r²SCAN gives the (001) surface of NbRhNi2 intermetallic (Pmmn) (slab thickness = 4.6 Å) a mean distance to the closest neighbouring atom of 2.516 Å, a slab thickness d between the centres of the outermost atoms of 2.773 Å and a minimum distance between any two atoms of 2.508 Å.

GAM gives Co5NiS8 (cobalt nickel sulfide) (I-4m2) an electronic density of states near the Fermi level (within about 0.4 eV) of 0.724 states/eV per atom.

HSEsol predicts that Ni substituting for Pd (site 1 of 3) in Pd3CuSe6 (R3) (1 in 12) has an electronic density of states near the Fermi level (within about 0.4 eV) of 0.304 states/eV per atom.

PBEsol predicts that the neutral La vacancy (V_{La}) in La2Rh4CuSn3 intermetallic (P-4m2) (relative to the pure elements, supercell of 30 atoms) has an E_f of 4.08 eV.

HSEsol predicts that the (10-11) surface of Ti4Mo3 intermetallic (R-3m) (slab thickness = 11.3 Å) (remark: doubtful: it includes the strain energy of another functional's geometry) has a specific surface energy of 2.56 J/m^2.

SevenNet-l3i5 (machine-learned potential) predicts that the neutral O vacancy (V_{O}) (next to 2 La and 2 Lu) in La4YLuO9 (lanthanum yttrium lutetium oxide) (Cm) (relative to the pure elements, supercell of 30 atoms) has an E_f of 6.70 eV.

HSEsol+SOC gives the (010) surface of Hf2CoSn intermetallic (P21/m) (slab thickness = 5.4 Å) an E_vac − EF of 4.16 eV.

r²SCAN gives a neutral Au interstitial in Hf4AuZn3 (Pmm2) (32-atom cell) an electronic density of states near the Fermi level (within about 0.4 eV) of 0.678 states/eV per atom.